DFT results

* polar orthorhombic Hf0.5Zr0.5O2 (space group 29) with cation-site Sm at 12.5% and compensating O vacancies on 3.12% of the O sublattice, σ = 0, Hf14Zr14Sm4O62 SQS (one configuration), monodomain, direction 1 = longest axis, direction 3 = +P defined from the fluorite structure: HSE (remark: not checked against measurements; the polar phase is strongly distorted; functionals disagree widely) piezoelectric coefficient d33 0.8 pm/V, thin-film piezoelectric coefficient d33,f along c, substrate-clamped 0.25 pm/V
* Sr/Si co-substituted wurtzite GaN with cation-site fractions of 4.17% Sr and 4.17% Si, zero stress, single Ga44Sr2Si2N48 SQS, monodomain state: HSE (remark: the same calculation in r2SCAN+rVV10 missed its lab check) piezoelectric coefficient d33 2.8 pm/V, piezoelectric coefficient d31 -1.4 pm/V, piezoelectric coefficient d15 -3.4 pm/V, thin-film piezoelectric coefficient d33,f along c, substrate-clamped 2.02 pm/V
* polar orthorhombic (Pca21) Hf0.5Zr0.5O2 with Y on 6.25% of the cation sites, compensating vacancies on 1.56% of the O sites and uncompensated vacancies on 1.56% of the O sites, stress-free, one quasi-random Hf15Zr15Y2O62 cell, single domain, axis 1 the long one and 3 along the polarization as counted from fluorite: r²SCAN (remark: not checked against measurements) piezoelectric coefficient d33 -2.2 pm/V, piezoelectric coefficient d31 -2.8 pm/V, piezoelectric coefficient d32 -2.4 pm/V, piezoelectric coefficient d15 -3.5 pm/V, piezoelectric coefficient d24 6.9 pm/V, thin-film piezoelectric coefficient d33,f along c, substrate-clamped -3.76 pm/V
* Li/P co-substituted wurtzite AlN with cation-site fractions of 12.5% Li and 12.5% P, zero stress, single Al36Li6P6N48 SQS, monodomain state: LDA (remark: the same calculation in r2SCAN+rVV10 missed its lab check) piezoelectric coefficient d33 11.2 pm/V, piezoelectric coefficient d31 -4.4 pm/V, piezoelectric coefficient d15 -4.3 pm/V, thin-film piezoelectric coefficient d33,f along c, substrate-clamped 7.41 pm/V
* Hf0.5Zr0.5O2 in the polar orthorhombic phase (space group Pca2_1, No. 29) with uncompensated V_O on 1.56% of O sites, σ = 0, Hf16Zr16O63 SQS (one configuration), monodomain, direction 1 = longest axis, direction 3 = +P defined from the fluorite structure: r²SCAN (remark: not checked against measurements) piezoelectric coefficient d33 -2.4 pm/V, piezoelectric coefficient d31 -3.2 pm/V, piezoelectric coefficient d32 -2.2 pm/V, piezoelectric coefficient d15 -3.0 pm/V, piezoelectric coefficient d24 7.4 pm/V, thin-film piezoelectric coefficient d33,f along c, substrate-clamped -4.04 pm/V
* Mg/Zr co-substituted wurtzite-type AlN with cation fractions x_Mg = 12.5% and x_Zr = 12.5% and the dopants fully segregated to every second cation plane normal to [0001], unstrained single-domain Al36Mg6Zr6N48 supercell: LDA (remark: the same calculation in r2SCAN+rVV10 missed its lab check) piezoelectric coefficient d33 11.2 pm/V, piezoelectric coefficient d31 -4.5 pm/V, piezoelectric coefficient d15 -4.6 pm/V, thin-film piezoelectric coefficient d33,f along c, substrate-clamped 7.19 pm/V
* Mg/Zr co-substituted wurtzite AlN with cation-site fractions of 25% Mg and 25% Zr, zero stress, single Al24Mg12Zr12N48 SQS, monodomain state: HSE (remark: the same calculation in r2SCAN+rVV10 missed its lab check) piezoelectric coefficient d33 45.5 pm/V, piezoelectric coefficient d31 -15.8 pm/V, piezoelectric coefficient d15 -2.5 pm/V, thin-film piezoelectric coefficient d33,f along c, substrate-clamped 20.56 pm/V
* polar orthorhombic ZrO2 (space group 29) with cation-site Ni at 6.25% and compensating O vacancies on 3.12% of the O sublattice, σ = 0, Zr30Ni2O62 SQS (one configuration), monodomain, direction 1 = longest axis, direction 3 = +P defined from the fluorite structure: r2SCAN+rVV10 (remark: not checked against measurements) piezoelectric coefficient d33 -1.0 pm/V, piezoelectric coefficient d31 1.4 pm/V, piezoelectric coefficient d32 -3.9 pm/V, piezoelectric coefficient d15 0.3 pm/V, piezoelectric coefficient d24 12.7 pm/V, thin-film piezoelectric coefficient d33,f along c, substrate-clamped -1.98 pm/V
* wurtzite Al0.67Sc0.33N alloyed with Lu at 4.17% of the cation sites, zero stress, single Al30Sc16Lu2N48 SQS, monodomain state: r²SCAN (remark: the same calculation in r2SCAN+rVV10 missed its lab check) piezoelectric coefficient d33 24.1 pm/V, piezoelectric coefficient d31 -8.7 pm/V, piezoelectric coefficient d15 -2.1 pm/V, thin-film piezoelectric coefficient d33,f along c, substrate-clamped 12.65 pm/V
* polar orthorhombic HfO2 (space group 29) with cation-site Sc at 6.25% and compensating O vacancies on 1.56% of the O sublattice, σ = 0, Hf30Sc2O63 SQS (one configuration), monodomain, direction 1 = longest axis, direction 3 = +P defined from the fluorite structure: LDA (remark: not checked against measurements) piezoelectric coefficient d33 -2.3 pm/V, piezoelectric coefficient d31 -1.1 pm/V, piezoelectric coefficient d32 -1.9 pm/V, piezoelectric coefficient d15 -1.4 pm/V, piezoelectric coefficient d24 7.7 pm/V, thin-film piezoelectric coefficient d33,f along c, substrate-clamped -3.29 pm/V
* wurtzite AlN alloyed with Sc at 25% of the cation sites, zero stress, single Al36Sc12N48 SQS, monodomain state: GGA-PBEsol piezoelectric coefficient d33 18.2 pm/V, piezoelectric coefficient d31 -6.7 pm/V, piezoelectric coefficient d15 -2.8 pm/V, thin-film piezoelectric coefficient d33,f along c, substrate-clamped 10.55 pm/V
* Pca21-phase HfO2 with silicon on 6.25% of its cation sites and charge-uncompensated vacancies on 1.56% of its O sites, σ = 0, Hf30Si2O63 SQS (one configuration), monodomain, direction 1 = longest axis, direction 3 = +P defined from the fluorite structure: HSE (remark: not checked against measurements) piezoelectric coefficient d33 -3.6 pm/V, piezoelectric coefficient d31 -7.8 pm/V, piezoelectric coefficient d32 0.2 pm/V, piezoelectric coefficient d15 -12.8 pm/V, piezoelectric coefficient d24 6.6 pm/V, thin-film piezoelectric coefficient d33,f along c, substrate-clamped -4.99 pm/V
* La-substituted wurtzite Zn0.67Mg0.33O (cation-site fraction 12.5%) with compensating cation vacancies (cation-site fraction 6.25%), zero stress, single Zn23Mg16La6O48 SQS, monodomain state: HSE (remark: the same calculation in r2SCAN+rVV10 missed its lab check) piezoelectric coefficient d33 12.9 pm/V, piezoelectric coefficient d31 -5.7 pm/V, piezoelectric coefficient d15 -8.6 pm/V, thin-film piezoelectric coefficient d33,f along c, substrate-clamped 7.59 pm/V
* Mg/Ge co-substituted wurtzite AlN with cation-site fractions of 12.5% Mg and 12.5% Ge, zero stress, single Al36Mg6Ge6N48 SQS, monodomain state: GGA-PBEsol (remark: the same calculation in r2SCAN+rVV10 missed its lab check) piezoelectric coefficient d33 6.2 pm/V, piezoelectric coefficient d31 -2.6 pm/V, piezoelectric coefficient d15 -3.5 pm/V, thin-film piezoelectric coefficient d33,f along c, substrate-clamped 4.56 pm/V
* Hf0.5Zr0.5O2 (polar orthorhombic, No. 29) doped with Gd on 3.12% of cation sites and F on 1.56% of anion sites, σ = 0, Zr16Hf15GdO63F SQS (one configuration), monodomain, direction 1 = longest axis, direction 3 = +P defined from the fluorite structure: r²SCAN (remark: not checked against measurements) piezoelectric coefficient d33 -1.8 pm/V, piezoelectric coefficient d31 -3.7 pm/V, piezoelectric coefficient d32 -2.3 pm/V, piezoelectric coefficient d15 -3.5 pm/V, piezoelectric coefficient d24 7.6 pm/V, thin-film piezoelectric coefficient d33,f along c, substrate-clamped -3.59 pm/V
* Zr-substituted wurtzite AlN (cation-site fraction 18.8%) with compensating cation vacancies (cation-site fraction 6.25%), zero stress, single Al36Zr9N48 SQS, monodomain state: LDA (remark: the same calculation in r2SCAN+rVV10 missed its lab check) piezoelectric coefficient d33 14.7 pm/V, piezoelectric coefficient d31 -5.6 pm/V, piezoelectric coefficient d15 -3.7 pm/V, thin-film piezoelectric coefficient d33,f along c, substrate-clamped 9.11 pm/V
* wurtzite Al0.75Sc0.25N with La on 2.08% of the cation sites, stress-free, one quasi-random Al35Sc12LaN48 cell, single domain: HSE (remark: the same calculation in r2SCAN+rVV10 missed its lab check) piezoelectric coefficient d33 14.6 pm/V, piezoelectric coefficient d31 -5.5 pm/V, piezoelectric coefficient d15 -3.3 pm/V, thin-film piezoelectric coefficient d33,f along c, substrate-clamped 8.99 pm/V
* Mg/Ti co-substituted wurtzite GaN with cation-site fractions of 16.7% Mg and 16.7% Ti, zero stress, single Ga32Mg8Ti8N48 SQS, monodomain state: HSE (remark: the same calculation in r2SCAN+rVV10 missed its lab check) piezoelectric coefficient d33 5.3 pm/V, piezoelectric coefficient d31 -2.2 pm/V, piezoelectric coefficient d15 -2.5 pm/V, thin-film piezoelectric coefficient d33,f along c, substrate-clamped 3.69 pm/V
* wurtzite-type Zn0.67Mg0.33O substituted with lithium on 4.17% of the cation sites and compensating oxygen vacancies on 2.08% of the oxygen sites, zero stress, single Zn30Mg16Li2O47 SQS, monodomain state: LDA (remark: the same calculation in r2SCAN+rVV10 missed its lab check) piezoelectric coefficient d33 17.0 pm/V, piezoelectric coefficient d31 -7.7 pm/V, piezoelectric coefficient d15 -11.7 pm/V, thin-film piezoelectric coefficient d33,f along c, substrate-clamped 8.14 pm/V
* Mg/Hf co-substituted wurtzite AlN with cation-site fractions of 4.17% Mg and 4.17% Hf, zero stress, single Al44Mg2Hf2N48 SQS, monodomain state: GGA-PBEsol (remark: the same calculation in r2SCAN+rVV10 missed its lab check) piezoelectric coefficient d33 7.9 pm/V, piezoelectric coefficient d31 -3.2 pm/V, piezoelectric coefficient d15 -3.2 pm/V, thin-film piezoelectric coefficient d33,f along c, substrate-clamped 5.67 pm/V
* aluminum- and yttrium-doped Pca2_1 Hf0.5Zr0.5O2 with the two dopants on 3.12% and 3.12% of the cation sites respectively and 1.56% of the O sites vacant for charge compensation, σ = 0, Hf15Zr15AlYO63 SQS (one configuration), monodomain, direction 1 = longest axis, direction 3 = +P defined from the fluorite structure: LDA (remark: not checked against measurements) piezoelectric coefficient d33 -3.0 pm/V, piezoelectric coefficient d31 -1.3 pm/V, piezoelectric coefficient d32 -2.3 pm/V, piezoelectric coefficient d15 -1.2 pm/V, piezoelectric coefficient d24 10.3 pm/V, thin-film piezoelectric coefficient d33,f along c, substrate-clamped -4.15 pm/V
* gadolinium- and titanium-doped Pca2_1 HfO2 with the two dopants on 12.5% and 6.25% of the cation sites respectively and 3.12% of the O sites vacant for charge compensation, σ = 0, Hf26Gd4Ti2O62 SQS (one configuration), monodomain, direction 1 = longest axis, direction 3 = +P defined from the fluorite structure: LDA (remark: not checked against measurements; the polar phase is strongly distorted) piezoelectric coefficient d33 -1.4 pm/V, piezoelectric coefficient d31 -0.2 pm/V, piezoelectric coefficient d32 -0.8 pm/V, piezoelectric coefficient d15 1.5 pm/V, piezoelectric coefficient d24 9.6 pm/V, thin-film piezoelectric coefficient d33,f along c, substrate-clamped -1.75 pm/V
* polar orthorhombic ZrO2 (space group 29) with cation-site Yb at 18.8% and compensating O vacancies on 4.69% of the O sublattice, σ = 0, Zr26Yb6O61 SQS (one configuration), monodomain, direction 1 = longest axis, direction 3 = +P defined from the fluorite structure: r2SCAN+rVV10 (remark: not checked against measurements; the polar phase is strongly distorted; functionals disagree widely) piezoelectric coefficient d33 0.1 pm/V, thin-film piezoelectric coefficient d33,f along c, substrate-clamped -0.23 pm/V
* Zn/Ti co-substituted wurtzite Al0.67Sc0.33N with cation-site fractions of 8.33% Zn and 8.33% Ti, zero stress, single Al24Sc16Ti4Zn4N48 SQS, monodomain state: LDA (remark: the same calculation in r2SCAN+rVV10 missed its lab check; uncertain, as one strain is very soft; functionals disagree widely) piezoelectric coefficient d33 167.7 pm/V
* polar orthorhombic (Pca21) HfO2 with Er on 18.8% of the cation sites and compensating vacancies on 4.69% of the O sites, stress-free, one quasi-random Hf26Er6O61 cell, single domain, axis 1 the long one and 3 along the polarization as counted from fluorite: r2SCAN+rVV10 (remark: not checked against measurements; the polar phase is strongly distorted; functionals disagree widely) piezoelectric coefficient d33 -1.0 pm/V, thin-film piezoelectric coefficient d33,f along c, substrate-clamped -0.06 pm/V
* polar orthorhombic (Pca21) ZrO2 with Bi on 6.25% of the cation sites and compensating vacancies on 1.56% of the O sites, stress-free, one quasi-random Zr30Bi2O63 cell, single domain, axis 1 the long one and 3 along the polarization as counted from fluorite: GGA-PBEsol (remark: not checked against measurements) piezoelectric coefficient d33 -2.1 pm/V, piezoelectric coefficient d31 -3.0 pm/V, piezoelectric coefficient d32 -3.4 pm/V, piezoelectric coefficient d15 -4.0 pm/V, piezoelectric coefficient d24 9.5 pm/V, thin-film piezoelectric coefficient d33,f along c, substrate-clamped -4.24 pm/V
* wurtzite ZnO alloyed with Mg at 4.17% of the cation sites, zero stress, single Zn46Mg2O48 SQS, monodomain state: r2SCAN+rVV10 (remark: this method missed its lab check) piezoelectric coefficient d33 12.8 pm/V, piezoelectric coefficient d31 -6.3 pm/V, piezoelectric coefficient d15 -14.1 pm/V, thin-film piezoelectric coefficient d33,f along c, substrate-clamped 6.07 pm/V
* wurtzite AlN alloyed with Dy at 8.33% of the cation sites, zero stress, single Al44Dy4N48 SQS, monodomain state: GGA-PBEsol (remark: the same calculation in r2SCAN+rVV10 missed its lab check) piezoelectric coefficient d33 8.4 pm/V, piezoelectric coefficient d31 -3.5 pm/V, piezoelectric coefficient d15 -3.6 pm/V, thin-film piezoelectric coefficient d33,f along c, substrate-clamped 5.74 pm/V
* wurtzite GaN with Li on 8.33% of the cation sites and P on 8.33% of the cation sites, stress-free, one quasi-random Ga40Li4P4N48 cell, single domain: r2SCAN+rVV10 (remark: this method missed its lab check; functionals disagree widely) piezoelectric coefficient d33 2.3 pm/V, thin-film piezoelectric coefficient d33,f along c, substrate-clamped 1.49 pm/V
* polar orthorhombic Hf0.5Zr0.5O2 (space group 29) with cation-site Be at 9.38% and compensating O vacancies on 4.69% of the O sublattice, σ = 0, Zr15Hf14Be3O61 SQS (one configuration), monodomain, direction 1 = longest axis, direction 3 = +P defined from the fluorite structure: r2SCAN+rVV10 (remark: not checked against measurements) piezoelectric coefficient d33 -0.9 pm/V, piezoelectric coefficient d31 -1.7 pm/V, piezoelectric coefficient d32 -1.8 pm/V, piezoelectric coefficient d15 -0.6 pm/V, piezoelectric coefficient d24 6.1 pm/V, thin-film piezoelectric coefficient d33,f along c, substrate-clamped -2.17 pm/V
* Li/Hf co-substituted wurtzite GaN with cation-site fractions of 2.08% Li and 4.17% Hf, zero stress, single Ga45Hf2LiN48 SQS, monodomain state: GGA-PBEsol (remark: the same calculation in r2SCAN+rVV10 missed its lab check) piezoelectric coefficient d33 3.6 pm/V, piezoelectric coefficient d31 -1.8 pm/V, piezoelectric coefficient d15 -3.3 pm/V, thin-film piezoelectric coefficient d33,f along c, substrate-clamped 2.57 pm/V
* Ce-alloyed polar Pca2₁ HfO2 with Ce on 25% of cation sites, σ = 0, Hf24Ce8O64 SQS (one configuration), monodomain, direction 1 = longest axis, direction 3 = +P defined from the fluorite structure: LDA (remark: not checked against measurements) piezoelectric coefficient d33 -2.6 pm/V, piezoelectric coefficient d31 1.1 pm/V, piezoelectric coefficient d32 -1.1 pm/V, piezoelectric coefficient d15 0.9 pm/V, piezoelectric coefficient d24 10.0 pm/V, thin-film piezoelectric coefficient d33,f along c, substrate-clamped -2.69 pm/V